Crystal, Symmetry, Theory, Result, expt.
InHf2Te4, "R3m, rhombohedral", r2SCAN+rVV10, density 7.76 g/cc; formation energy ΔEcp relative to the most competing phases 72 meV per atom; crystal binding energy relative to isolated atoms 4.49 eV/atom; electronic DOS g(EF) 0.43 per eV per atom, -
Hf2S, P63/mmc, r2SCAN meta-GGA, density 11.26 g/cc; formation energy ΔEcp relative to the most competing phases 119 meV per atom; crystal binding energy relative to isolated atoms 6.28 eV/atom; electronic DOS g(EF) 0.80 per eV per atom, density = 11 g/cm³ (x-ray)
Ca5Pt3, "I4/mcm, tetragonal", r2SCAN meta-GGA, density 6.46 g/cc; formation energy ΔEcp relative to the most competing phases 7 meV per atom; crystal binding energy relative to isolated atoms 4.30 eV/atom; electronic DOS g(EF) 0.40 per eV per atom, -
Mg10Pd9Au2, "I4mm, tetragonal", r2SCAN meta-GGA, density 7.89 g/cc; formation energy ΔEcp relative to the most competing phases 11 meV per atom; crystal binding energy relative to isolated atoms 3.58 eV/atom; electronic DOS g(EF) 0.34 per eV per atom, -
LiAlGe, "P4/nmm, tetragonal", r2SCAN meta-GGA, density 3.23 g/cc; crystal binding energy relative to isolated atoms 3.29 eV/atom; electronic DOS g(EF) 0.066 per eV per atom, -
LaCBr, C2/m, r2SCAN+rVV10, density 5.08 g/cc; formation energy ΔEcp relative to the most competing phases 25 meV per atom; crystal binding energy relative to isolated atoms 5.79 eV/atom; electronic DOS g(EF) 0.37 per eV per atom, -
WO3, P63cm, r2SCAN+rVV10, density 6.42 g/cc; formation energy ΔEcp relative to the most competing phases 25 meV per atom; crystal binding energy relative to isolated atoms 6.54 eV/atom, "WO3 (P21/c): density = 7.16 g/cm³ (specific gravity), cohesive energy = 2439.8 kJ/mol (atomisation enthalpy at 298 K)"
LaSnSb2, "P4/nmm, tetragonal", r2SCAN meta-GGA, density 6.92 g/cc; formation energy ΔEcp relative to the most competing phases 134 meV per atom; crystal binding energy relative to isolated atoms 3.71 eV/atom; electronic DOS g(EF) 0.57 per eV per atom, -